| formula | space group | system | functional | RPBE molecular adsorption energy of N2 [eV] |
|---|---|---|---|---|
| Co3 Ga1 Mn2 | Immm, orthorhombic | (001) surface plane | RPBE | -0.24 |
| Ni8 Si2 Zn1 | C2/m, monoclinic | (51-1) surface plane | RPBE | -0.23 |